Computed values

- a-Ga-Zn-O (cation ratio Ga:Zn = 5:1), O atom (bonded to 3 Ga; 3.93 Å from the defect) at an O vacancy with one H 2.0 Å away (charge -1; as H on metal; the missing O was bonded to 3 Ga; the metals nearest to the vacant site are Ga at 1.2 Å, Ga at 1.5 Å, Ga at 2.9 Å, Ga at 3.3 Å and Ga at 3.5 Å): HSE06 on r2SCAN geometries (remark: such values missed their lab check; a learned potential made the glass; metals trap two of the electrons; includes a lasting rearrangement of the glass) quadrupole coupling C_Q of ¹⁷O 6.17 MHz
- amorphous In-Ga-Zn oxide (In:Ga:Zn = 2:3:1), O atom (bonded to 3 Ga; 3.91 Å from the defect) at an O vacancy holding one H (charge -1; as H on metal; the missing O was bonded to 1 In, 2 Ga and 1 Zn; nearest metals In at 1.6 Å, Ga at 2.0 Å, Ga at 2.1 Å, Zn at 2.7 Å and Ga at 3.5 Å): r2SCAN (remark: such values missed their lab check; a learned potential made the glass; it may ionize in a larger cell; metals trap two of the electrons, and in HSE06 such forms are almost never as stable as charge +1) quadrupole coupling C_Q of ¹⁷O 5.35 MHz, field-gradient asymmetry η 0.39
- a-In-Ga-O (cation ratio In:Ga = 1:2), O atom (bonded to 1 In and 2 Ga at 1.84 to 2.11 Å), quenched structure 5, no defects: r2SCAN with semicore states (remark: such values missed their lab check; a learned potential made the glass) quadrupole coupling C_Q of ¹⁷O 4.36 MHz
- amorphous In-Ga-Zn-O (In:Ga:Zn = 4:1:1), O atom (bonded to 2 In and 1 Ga; 3.69 Å from the defect) at interstitial H (charge -1; as a hydroxyl; nearest metals Zn at 2.5 Å, In at 2.5 Å, In at 2.7 Å, In at 2.8 Å and In at 3.0 Å): LAK on r2SCAN geometries (remark: such values missed their lab check; a learned potential made the glass; metals trap two of the electrons, and in HSE06 such forms are almost never as stable as charge +1; includes a lasting rearrangement of the glass) quadrupole coupling C_Q of ¹⁷O 2.90 MHz
- amorphous In-Ga-Zn-O (In:Ga:Zn = 2:1:1), O atom (bonded to 2 In, 1 Ga and 1 Zn at 1.89 to 2.23 Å), quenched structure 8, no defects: r2SCAN with semicore states (remark: such values missed their lab check; a learned potential made the glass) quadrupole coupling C_Q of ¹⁷O 2.37 MHz
- a-In-Ga-O (cation ratio In:Ga = 1:5), O atom (bonded to 3 Ga; to 4 Ga without the defect; 1.79 Å from the defect) at an O vacancy with one H 2.9 Å away (charge -1; as H on metal; the missing O was bonded to 4 Ga; the metals nearest to the vacant site are Ga at 1.4 Å, Ga at 1.5 Å, Ga at 2.4 Å, Ga at 3.5 Å and Ga at 3.8 Å): LAK on r2SCAN geometries (remark: such values missed their lab check; a learned potential made the glass; metals trap two of the electrons, and in HSE06 such forms are almost never as stable as charge +1) quadrupole coupling C_Q of ¹⁷O 4.33 MHz
- a-In-Ga-O (cation ratio In:Ga = 1:1), O atom (neighbours Ga at 1.88 Å (which has 4 O), In at 2.08 Å (4 O), In at 2.13 Å (4 O); 2.35 Å from the defect) at an O vacancy (charge 0; the missing O was bonded to 3 In and 1 Ga; nearest metals In at 1.6 Å, In at 2.0 Å, Ga at 2.4 Å, In at 2.4 Å and In at 3.7 Å): HSE06 on r2SCAN geometries (remark: such values missed their lab check; a learned potential made the glass) quadrupole coupling C_Q of ¹⁷O 6.10 MHz, field-gradient asymmetry η 0.21
- a-Ga-Zn-O (cation ratio Ga:Zn = 1:1), O atom (bonded to 1 Ga and 2 Zn; 3.36 Å from the defect) at an O vacancy holding one H (charge +1; as H on metal; the missing O was bonded to 2 Ga and 1 Zn; nearest metals Ga at 1.8 Å, Zn at 2.1 Å, Ga at 2.8 Å, Zn at 2.9 Å and Ga at 3.2 Å): LAK on r2SCAN geometries (remark: such values missed their lab check; a learned potential made the glass) quadrupole coupling C_Q of ¹⁷O 5.05 MHz
- amorphous Ga2O3, O atom (bonded to 3 Ga; 2.87 Å from the defect) at an O vacancy (charge +2; the missing O was bonded to 3 Ga; nearest metals Ga at 1.9 Å, Ga at 2.2 Å, Ga at 2.9 Å, Ga at 3.0 Å and Ga at 3.2 Å): HSE06 on r2SCAN geometries (remark: such values missed their lab check; a learned potential made the glass; includes a lasting rearrangement of the glass) quadrupole coupling C_Q of ¹⁷O 6.82 MHz
- a-In-Zn-O (cation ratio In:Zn = 2:1), O atom (bonded to 3 In and 1 Zn; 2.27 Å from the defect) at interstitial H (charge +1; as a hydroxyl; nearest metals Zn at 2.4 Å, In at 2.6 Å, Zn at 2.8 Å, In at 2.9 Å and In at 2.9 Å): LAK on r2SCAN geometries (remark: such values missed their lab check; a learned potential made the glass) quadrupole coupling C_Q of ¹⁷O 1.98 MHz
- amorphous In-Ga-Zn-O (In:Ga:Zn = 3:1:1), O atom (bonded to 2 In, 1 Ga and 1 Zn; 3.65 Å from the defect) at an O vacancy holding two H (charge +2; as one H on metal and a hydroxyl; the missing O was bonded to 3 In and 1 Zn; nearest metals In at 2.1 Å, In at 2.2 Å, Zn at 2.7 Å, In at 2.7 Å and Zn at 2.9 Å): HSE06 on r2SCAN geometries (remark: such values missed their lab check; a learned potential made the glass) quadrupole coupling C_Q of ¹⁷O 4.36 MHz
- amorphous In-Ga-Zn oxide (In:Ga:Zn = 1:3:6), O atom (bonded to 1 Ga and 3 Zn; 3.14 Å from the defect) at an O vacancy holding two H (charge 0; as two H on metals; the missing O was bonded to 4 Zn; nearest metals Zn at 1.8 Å, Zn at 2.1 Å, Zn at 2.4 Å, Zn at 2.8 Å and Ga at 3.4 Å): LAK on r2SCAN geometries (remark: such values missed their lab check; a learned potential made the glass) quadrupole coupling C_Q of ¹⁷O -0.93 MHz
- amorphous In-Ga-Zn-O (In:Ga:Zn = 10:1:1), O atom (bonded to 4 In at 2.13 to 2.28 Å) (the lower in coupling of 2 such), quenched structure 6, no defects: r2SCAN with semicore states (remark: such values missed their lab check; a learned potential made the glass) quadrupole coupling C_Q of ¹⁷O -1.80 MHz
- a-In-Ga-O (cation ratio In:Ga = 2:1), O atom (bonded to 4 In; to 4 In and 1 Ga without the defect; 2.68 Å from the defect) at an O vacancy holding two H (charge +2; as one H on metal and a hydroxyl; the missing O was bonded to 1 In and 2 Ga; nearest metals Ga at 2.0 Å, Ga at 2.1 Å, In at 2.4 Å, In at 3.0 Å and Ga at 3.7 Å): HSE06 on r2SCAN geometries (remark: such values missed their lab check; a learned potential made the glass; the sign means little, as η is near 1) quadrupole coupling C_Q of ¹⁷O -1.37 MHz
- amorphous In-Zn oxide (In:Zn = 1:3), O atom (bonded to 4 Zn at 1.89 to 2.21 Å), defect-free, quenched sample 6: LAK on r2SCAN geometries (remark: such values missed their lab check; a learned potential made the glass) quadrupole coupling C_Q of ¹⁷O 2.86 MHz
- amorphous In-Ga-Zn-O (In:Ga:Zn = 3:2:1), O atom (bonded to 2 In and 1 Ga; 2.82 Å from the defect) at interstitial H (charge -1; as a hydroxyl; nearest metals Ga at 2.3 Å, In at 2.3 Å, In at 2.6 Å, In at 2.9 Å and Ga at 2.9 Å): r2SCAN (remark: such values missed their lab check; a learned potential made the glass; it may ionize in a larger cell; metals trap two of the electrons, and in HSE06 such forms are almost never as stable as charge +1) quadrupole coupling C_Q of ¹⁷O 5.75 MHz, field-gradient asymmetry η 0.54
- amorphous In-Ga-Zn-O (In:Ga:Zn = 5:1:3), O atom (bonded to 3 In and 1 Zn; 2.94 Å from the defect) at an O vacancy (charge +2; the missing O was bonded to 3 In and 1 Zn; nearest metals Zn at 2.2 Å, In at 2.4 Å, In at 2.5 Å, In at 2.6 Å and In at 3.0 Å): HSE06 on r2SCAN geometries (remark: such values missed their lab check; a learned potential made the glass; the sign means little, as η is near 1) quadrupole coupling C_Q of ¹⁷O 1.92 MHz
- a-Ga-Zn-O (cation ratio Ga:Zn = 2:1), O atom (bonded to 3 Ga and 1 Zn at 1.84 to 2.50 Å), quenched structure 5, no defects: r2SCAN with semicore states (remark: such values missed their lab check; a learned potential made the glass) quadrupole coupling C_Q of ¹⁷O 4.92 MHz
- amorphous InGaZnO4 quenched at 3 K/ps, O atom (bonded to 1 Ga and 2 Zn; to 2 Ga and 2 Zn without the defect; 3.71 Å from the defect) at an O vacancy holding two H (charge +2; as one H on metal and a hydroxyl; the missing O was bonded to 2 In and 2 Zn; nearest metals In at 2.1 Å, In at 2.1 Å, Zn at 2.2 Å, Zn at 2.5 Å and Ga at 3.4 Å): r2SCAN (remark: such values missed their lab check; a learned potential made the glass) quadrupole coupling C_Q of ¹⁷O 4.65 MHz, field-gradient asymmetry η 0.37
- amorphous In-Ga-Zn-O (In:Ga:Zn = 2:1:3), O atom (bonded to 1 In, 1 Ga and 1 Zn at 1.87 to 2.12 Å), quenched structure 4, no defects: r2SCAN with semicore states (remark: such values missed their lab check; a learned potential made the glass) quadrupole coupling C_Q of ¹⁷O 5.74 MHz
- amorphous In-Ga-Zn-O (In:Ga:Zn = 1:4:1), O atom (bonded to 1 In and 2 Ga; 3.93 Å from the defect) at an O vacancy holding one H (charge -1; as H on metal; the missing O was bonded to 1 In and 2 Ga; nearest metals In at 1.8 Å, Ga at 1.8 Å, Ga at 2.4 Å, Ga at 3.2 Å and Ga at 3.3 Å): LAK on r2SCAN geometries (remark: such values missed their lab check; a learned potential made the glass; metals trap two of the electrons, and in HSE06 such forms are almost never as stable as charge +1) quadrupole coupling C_Q of ¹⁷O 5.85 MHz
- a-Ga-Zn-O (cation ratio Ga:Zn = 1:2), O atom (bonded to 2 Ga and 1 Zn; 3.29 Å from the defect) at an O vacancy (charge +2; the missing O was bonded to 1 Ga and 2 Zn; nearest metals Zn at 1.8 Å, Ga at 1.9 Å, Zn at 2.2 Å, Ga at 3.1 Å and Zn at 3.4 Å): LAK on r2SCAN geometries (remark: such values missed their lab check; a learned potential made the glass; includes a lasting rearrangement of the glass) quadrupole coupling C_Q of ¹⁷O 4.97 MHz
- a-Ga-Zn-O (cation ratio Ga:Zn = 1:5), O atom (bonded to 1 Ga and 3 Zn; 2.79 Å from the defect) at an O vacancy holding two H (charge +2; as one H on metal and a hydroxyl; the missing O was bonded to 4 Zn; nearest metals Zn at 1.9 Å, Zn at 1.9 Å, Zn at 2.3 Å, Zn at 2.9 Å and Zn at 3.1 Å): r2SCAN (remark: such values missed their lab check; a learned potential made the glass) quadrupole coupling C_Q of ¹⁷O 4.52 MHz, field-gradient asymmetry η 0.41
- a-In-Zn-O (cation ratio In:Zn = 1:1), O atom (bonded to 3 In and 1 Zn; to 3 In without the defect; 3.61 Å from the defect) at interstitial H (charge -1; as a hydroxyl; nearest metals Zn at 2.6 Å, Zn at 2.6 Å, In at 2.7 Å, In at 2.7 Å and Zn at 3.0 Å): r2SCAN (remark: such values missed their lab check; a learned potential made the glass; it may ionize in a larger cell; metals trap two of the electrons, and in HSE06 such forms are almost never as stable as charge +1; includes a lasting rearrangement of the glass) quadrupole coupling C_Q of ¹⁷O 5.22 MHz, field-gradient asymmetry η 0.68
- amorphous In-Ga-Zn oxide (In:Ga:Zn = 1:1:2), O atom (bonded to 2 In and 1 Ga; 3.96 Å from the defect) at interstitial H (charge -1; as a hydroxyl; nearest metals Zn at 2.5 Å, Zn at 2.6 Å, Ga at 2.7 Å, In at 2.9 Å and Zn at 3.0 Å): LAK on r2SCAN geometries (remark: such values missed their lab check; a learned potential made the glass; metals trap two of the electrons, and in HSE06 such forms are almost never as stable as charge +1; includes a lasting rearrangement of the glass) quadrupole coupling C_Q of ¹⁷O 3.74 MHz
- amorphous In-Ga-Zn-O (In:Ga:Zn = 1:2:1), O atom (bonded to 1 In, 1 Ga and 1 Zn at 1.83 to 2.08 Å), quenched structure 6, no defects: LAK on r2SCAN geometries (remark: such values missed their lab check; a learned potential made the glass) quadrupole coupling C_Q of ¹⁷O 5.73 MHz
- amorphous In-Ga-Zn-O (In:Ga:Zn = 1:3:2), O atom (bonded to 1 In and 2 Ga; 3.54 Å from the defect) at interstitial H (charge -1; as a hydroxyl; nearest metals Ga at 2.3 Å, Zn at 2.4 Å, Zn at 2.7 Å, In at 2.8 Å and Ga at 2.8 Å): r2SCAN (remark: such values missed their lab check; a learned potential made the glass; metals trap two of the electrons, and in HSE06 such forms are almost never as stable as charge +1; includes a lasting rearrangement of the glass) quadrupole coupling C_Q of ¹⁷O 4.44 MHz, field-gradient asymmetry η 0.29
- a-In-Ga-O (cation ratio In:Ga = 3:1), O atom (bonded to 4 In; 3.31 Å from the defect) at an O vacancy (charge +2; the missing O was bonded to 2 In and 1 Ga; nearest metals Ga at 2.3 Å, In at 2.5 Å, In at 2.5 Å, Ga at 2.6 Å and In at 2.9 Å): HSE06 on r2SCAN geometries (remark: such values missed their lab check; a learned potential made the glass) quadrupole coupling C_Q of ¹⁷O -1.88 MHz
- amorphous In-Ga-Zn-O (In:Ga:Zn = 3:1:2), O atom (bonded to 4 In; 2.75 Å from the defect) at an O vacancy (charge +2; the missing O was bonded to 4 In; nearest metals In at 2.3 Å, In at 2.4 Å, In at 2.5 Å, In at 2.6 Å and Ga at 3.5 Å): r2SCAN (remark: such values missed their lab check; a learned potential made the glass) quadrupole coupling C_Q of ¹⁷O -1.94 MHz, field-gradient asymmetry η 0.87
- amorphous In2O3, O atom (bonded to 3 In; 2.82 Å from the defect) at interstitial H (charge -1; as a hydroxyl; nearest metals In at 2.5 Å, In at 2.6 Å, In at 2.8 Å, In at 2.8 Å and In at 3.0 Å): r2SCAN (remark: such values missed their lab check; a learned potential made the glass; it may ionize in a larger cell; metals trap two of the electrons, and in HSE06 such forms are almost never as stable as charge +1; includes a lasting rearrangement of the glass) quadrupole coupling C_Q of ¹⁷O 3.46 MHz, field-gradient asymmetry η 0.21
- amorphous In-Ga-Zn-O (In:Ga:Zn = 4:2:3), O atom (bonded to 2 In and 1 Ga; 4.00 Å from the defect) at an O vacancy holding one H (charge -1; as H on metal; the missing O was bonded to 1 In, 1 Ga and 2 Zn; nearest metals Zn at 1.6 Å, Ga at 1.7 Å, Zn at 2.0 Å, In at 2.6 Å and Zn at 3.2 Å): HSE06 on r2SCAN geometries (remark: such values missed their lab check; a learned potential made the glass; it may ionize in a larger cell; metals trap two of the electrons, and in HSE06 such forms are almost never as stable as charge +1) quadrupole coupling C_Q of ¹⁷O 5.07 MHz